{"formula": "amorphous Al2O3 surface bearing 7.2 OH groups per nm²", "case": "reaction O-H* + Hf(MeCp)2Me(OMe) → O-Hf(MeCp)2(OMe)* + CH4 (Hf(MeCp)2Me(OMe) = methoxo(methyl)bis(methylcyclopentadienyl)hafnium), A = 2.22 nm² per cell", "xc": "rev-vdW-DF2//r2SCAN+rVV10", "remark": "r2SCAN+rVV10 missed its lab check on barriers; one patch of a glass that a learned potential made; the slab has a lower form", "transition-state energy (relative to the separated reactants) [eV]": -0.55}
{"formula": "the reactant complex of the gas-phase reaction Ru(dmbd)(CO)2 + C6H5OH → RuH(OC6H5)(dmbd)(CO)2", "case": "singlet; second reactant: a molecular model of a phenolic hydroxyl; surface modeled: an oxidised carbon mask, or a resist; dmbd: 2,3-dimethylbutadiene", "xc": "ωB97X-D3(BJ)", "H-O distance (bond that the reaction breaks) [Å]": 0.97, "H-O Mayer bond order (bond that the reaction breaks)": 0.95, "Ru-H distance (bond that the reaction forms) [Å]": 4.60, "Ru-H Mayer bond order (bond that the reaction forms)": 0.00, "Ru-O distance (bond that the reaction forms) [Å]": 3.89, "Ru-O Mayer bond order (bond that the reaction forms)": 0.00}
{"formula": "gas-phase reaction Sn(OiPr)4 → Sn(OiPr)3 + OiPr", "xc": "a collision-limit estimate on PBE0-D3(BJ)", "remark": "not checked against measurements", "log10 of an upper bound on the high-pressure rate constant in s⁻¹ (200 °C)": -12.5, "log10 of an upper bound on the high-pressure rate constant in s⁻¹ (300 °C)": -6.7, "log10 of an upper bound on the high-pressure rate constant in s⁻¹ (400 °C)": -2.6}
{"formula": "cubic nickel monoaluminide (NiAl)", "sg": "Pm-3m", "case": "(110)[001] shear with a fixed superimposed hydrostatic pressure of 8 GPa, other stresses relaxed to their hydrostatic values, stress and strain in excess of the hydrostatic preload", "xc": "DFT-r2SCAN", "remark": "past the first instability in r2SCAN", "distance between the Ni-Al neighbours that the load stretches most (at 21% shear strain) [Å]": 2.764, "distance between the Ni-Al neighbours that the load stretches most (at 24.5% shear strain) [Å]": 2.826, "distance between the Ni-Al neighbours that the load stretches most (at 28% shear strain) [Å]": 2.888, "distance between the Ni-Al neighbours that the load stretches most (at 31.5% shear strain) [Å]": 2.950}
{"formula": "isolated Cl⁰–Hg⁰ atom pair", "case": "lowest state found, head-on (180° c.m. scattering), c.m. energies", "xc": "scalar-relativistic PBE0", "remark": "not checked against measurements", "distance of closest approach (at 1 eV) [Å]": 1.916, "distance of closest approach (at 3 eV) [Å]": 1.804, "distance of closest approach (at 10 eV) [Å]": 1.605, "distance of closest approach (at 30 eV) [Å]": 1.373, "distance of closest approach (at 100 eV) [Å]": 1.091, "distance of closest approach (at 300 eV) [Å]": 0.851}
{"formula": "gaseous SiF3(OMe)", "case": "name: trifluoro(methoxy)silane", "xc": "ωB97X-D3(BJ)", "Hirshfeld charge on the Si atom [e]": 0.65, "Hirshfeld charge on each F atom [e]": -0.19, "Hirshfeld charge on the methoxo ligand [e]": -0.10}
{"formula": "amorphous In-Ga-Zn oxide (In:Ga:Zn = 2:3:1)", "case": "In atom (with a share of the trapped electrons; neighbours O at 2.19, 2.21, 2.22 and 2.33 Å; nearest metal In at 3.25 Å; 2.2 Å from the defect) at an O vacancy (charge 0; the missing O was bonded to 2 In and 1 Ga; nearest metals In at 2.2 Å, In at 2.3 Å, Ga at 2.9 Å, In at 3.0 Å and Zn at 3.4 Å)", "xc": "LAK on r2SCAN geometries", "remark": "such values missed their lab check, which had only other elements; a learned potential made the glass; it may ionize in a larger cell", "quadrupole coupling C_Q of ¹¹⁵In [MHz]": 102, "field-gradient asymmetry η": 0.57}
{"formula": "a-In–Ga–Zn–O with cation ratio In:Ga:Zn = 1:1:2", "case": "O atom (bonded to 2 In and 2 Zn; 2.50 Å from the defect) at interstitial H (charge -1; as H on metal; nearest metals Zn at 1.7 Å, In at 2.1 Å, Zn at 2.3 Å, Ga at 2.6 Å and In at 3.2 Å)", "xc": "DFT-r2SCAN", "remark": "not checked against measurements; a learned potential made the glass; usually not the lowest form at this charge; without the cell's charged background, about 0.2 eV higher per unit of positive charge; with the core hole its sign may differ", "initial-state O 1s binding-energy shift (relative to its element's mean in the defect-free film) [eV]": -0.16, "initial-state O 1s binding-energy shift (relative to the same atom without the defect) [eV]": -0.35}
{"formula": "the gas-phase ion-pair formation e⁻ + AsO2(OH) → AsO2⁺ + OH⁻ + e⁻", "xc": "CCSD(T)//ωB97X-D3(BJ)", "remark": "not checked against measurements", "thermochemical threshold energy at 0 K [eV]": 12.16}
{"formula": "rutile TiO2 with 1 Si for Ti in 8 formula units", "case": "(101) film clamped to the lattice of RuO2, space group P-1, the ideal rutile cell's axes, single domain at 0 K and fixed strain", "xc": "DFT (LDA)", "remark": "the same calculation in r2SCAN+rVV10 missed its lab check; undoped rutile TiO2 comes out much too soft", "mean static permittivity": 93.4, "static permittivity normal to the film": 108, "static permittivity along a": 87.7, "static permittivity along b": 74.1, "static permittivity along c": 118}
{"formula": "cubic yttrium(III) oxide", "sg": "Ia-3", "case": "bismuth-on-yttrium substitution (BiY), substitutional site 8a, coordination number 6 with O ligands, mean bond length at the site 2.28 Å", "xc": "r2SCAN with HSE06 band edges", "zero phonon line (electron capture at charge +2) [eV]": 3.87, "relaxation energy (electron capture at charge +2) [eV]": 1.20, "mean phonon energy (electron capture at charge +2) [meV]": 69, "lower bound on the Huang Rhys factor (electron capture at charge +2)": 17.4, "classical barrier to nonradiative capture (electron capture at charge +2) [eV]": 1.48, "emission width at 300 K (electron capture at charge +2) [eV]": 0.73}
{"formula": "cubic zinc-blende AlN with 25% of the cations substituted by Zn and 8.33% by W", "case": "fully relaxed, single Al32Zn12W4N48 SQS", "xc": "DFT-r2SCAN", "remark": "not checked against measurements", "lattice constant a [Å]": 4.461}